{"formula": "P_In near the Al₂O₃/In-terminated InP(001) interface", "case": "d = 0.4 Å from interface 1 on the InP side, upper InP (001) face with cation termination contacting Al₂O₃, 3×O + 2×P coordination", "xc": "DFT-HSE06", "remark": "one site in one model; this method missed its lab check", "A_iso(P3̄1) at the site of maximum spin density, q = -1 [MHz]": 334.1}
{"formula": "P at the In site near the interface of pseudomorphic In₀.₅Ga₀.₅As on an InP(001) substrate", "case": "6.8 Å into the InP from interface 1, site bonded to 4 P", "xc": "DFT-HSE06", "remark": "one site in one model; this method missed its lab check", "A_iso(P3̄1) at the site of maximum spin density, q = -1 [MHz]": 1445.5}